Computed values

r2SCAN ΔSCF on r2SCAN+rVV10 geometries predicts that a surface Ti atom (bonded to 5 O, and to Cl of the adsorbate; 1.5 Å below the adsorbate-free surface's top heavy atom) beside the adsorbed product of the step O-H* + TiCl4 → O-TiCl3* + HCl on hydroxylated anatase TiO2(001) surface (4.7 terminal OH/nm²) (areal coverage of 0.78 per square nanometer) (remark: its lab check passed, but had no case like this; the real surface's full reconstruction is left out; its calibration, in a metal, may not carry over; the product may have lower forms; less sure, as electrons probably drifted into a level that the hole pulls down; less sure for a transition metal in a compound) has a Ti 2p3/2 BE (vs. E_vac of the adsorbate-free surface, one-point calibration to experiment) of 463.53 eV.